Simulation summary

AlPt$_2$Ti in #123; DFT (PBEsol) (remark: without LO-TO splitting); highest optical phonon frequency at Γ: 345 cm^-1
InB$_6$Sb$_7$ in #146; SevenNet-0+D3(BJ) (machine-learned potential) (remark: without LO-TO splitting); highest optical phonon frequency at Γ: 527 cm^-1
Pd$_{12}$VTa$_2$ in #87; SevenNet-0 (machine-learned potential) (remark: without LO-TO splitting); highest optical phonon frequency at Γ: 190 cm^-1
Ta4Mo3W in P4/mmm; PET-OMAD-S (machine-learned potential) (remark: without LO-TO splitting); highest optical phonon frequency at Γ: 227 cm^-1
Al$_2$PtEu in #160; DFT (PBEsol) (remark: without LO-TO splitting); highest optical phonon frequency at Γ: 350 cm^-1
LaPtNiIn2 in P4/nmm; PET-OMat-S (machine-learned potential) (remark: without LO-TO splitting); highest optical phonon frequency at Γ: 213 cm^-1
SnCu$_5$Mg in #123; PET-OMat-S (machine-learned potential) (remark: without LO-TO splitting); highest optical phonon frequency at Γ: 316 cm^-1
Ce3LuTe2SeS in Pm; MACE-MPA-0 (machine-learned potential) (remark: without LO-TO splitting); highest optical phonon frequency at Γ: 267 cm^-1
CaYFe2O5 in P4/mmm; DFT (PBEsol) (remark: without LO-TO splitting); highest optical phonon frequency at Γ: 637 cm^-1
C$_2$H$_6$N$_4$Se$_2$ in #14, at a pressure of 1.5 GPa; r²SCAN+D3(BJ) (remark: without LO-TO splitting); highest optical phonon frequency at Γ: 3390 cm^-1
USrCa$_2$O$_6$ in #148; r2SCAN meta-GGA (remark: without LO-TO splitting); highest optical phonon frequency at Γ: 716 cm^-1
BaGa2Te4 in Cccm; PET-OMat-S (machine-learned potential) (remark: without LO-TO splitting); highest optical phonon frequency at Γ: 223 cm^-1